Calculated properties

Task: estimate the PET-OMat-S (machine-learned potential) result for Zn substituting for Pt in L12 PtNi3 (space group Pm-3m) (1 in 8).
Answer: substitution energy -0.18 eV

Q: What does SevenNet-l3i5 (machine-learned potential) give for a substitutional In impurity at the W site (site 1 of 2) in WSiC₂ (space group P3m1) (sublattice concentration 1/8)?
A: The substitution energy is 2.46 eV.